Simulation summary

orthorhombic Zn5Pt6Mn(0 1 0) [Cmmm, no. 65], 18.1 Å film / DFT (r2SCAN) (remark: not the ground state) / surface energy per unit area: 1.76 J m-2